formula & system & functional & remark & A(¹⁹⁷Au) principal value (smallest in magnitude) [MHz] & ¹⁹⁷Au principal hyperfine coupling constant of intermediate magnitude [MHz] & largest-magnitude ¹⁹⁷Au hyperfine A-tensor eigenvalue [MHz] & ¹⁹⁷Au isotropic hyperfine constant, core-polarization contribution [MHz] \\
\hline
cubic diamond (carbon) & Au at a substitutional site (Au$_{C}$), charge 0, spin 3/2, about Td symmetry, nucleus: Au with 4 C at 1.91 Å, part of the defect and with the most spin & HSE06 & transition-metal guests' couplings missed their lab check; the orbital term is left out, and may be large & -84.7 & -84.7 & -84.7 & -14.4 \\
Si (elemental silicon) & Au at a substitutional site adjacent to the Cr interstitial (Au$_{Si}$–Cr$_{i}$), charge +1, spin 1, about C3v symmetry, nucleus: Au with 4 Si at 2.36 to 2.49 Å and 1 Cr at 2.59 Å, part of the defect, 2.59 Å from the atom with the most spin & HSE06 & transition-metal guests' couplings missed their lab check; may be spin-contaminated; rough, as it's sensitive to the k-mesh; the orbital term is left out, and may be large & -9.65 & -9.82 & -9.82 & 1.30 \\
4H-carborundum & substitutional Au impurity at the Si site (Au$_{Si}$), 4H polytype, charge +1, spin 1, on the hexagonal site of Si, about Cs symmetry, nucleus: Au with 4 C at 2.09 to 2.14 Å, part of the defect, 2.14 Å from the atom with the most spin & HSE06 & transition-metal guests' couplings missed their lab check; the ground state is unsure; the orbital term is left out, and may be large & -64.0 & -72.5 & -99.3 & -15.2 \\